DFT results

crystal; system; method; remark; ΔE of passivation exchanging atoms with molecular H2 and F2 (negative means exothermic), EF = midgap of amorphous InGaZnO4 [eV]; passivation reaction energy (negative if exothermic) from HF (Fermi level at mid-gap of amorphous InGaZnO4) [eV]
V_O with H and F added, near the amorphous Al2O3/amorphous InGaZnO4 interface; 1.5 Å into the amorphous InGaZnO4 from interface 1; HISS; "one site in one model; a nearby site is lower; a lower state of another sort isn't counted; a lower structure may be missing; not checked against measurements"; -5.89; -2.85
oxygen vacancy (V_O) after addition of H and F, in the interfacial region of amorphous SiO2 on amorphous InGaZnO4 (model 2); 6.6 Å into the amorphous InGaZnO4 from interface 1; r²SCAN; "one site in one model; a nearby site is lower; a lower state of another sort isn't counted; a lower structure may be missing; not checked against measurements"; -5.66; -2.84